crystal; space group; system; method; computed direct gap E_g,dir [eV]
ordered Sn₀.₂₅Ge₀.₇₅O₂; No. 12; uniaxial strain ∥ [100]: +2%; GLLB-SC; 3.179
MoF6; Pnma; +1.5% uniaxial strain along [001], other dimensions held; M05-2X; 9.649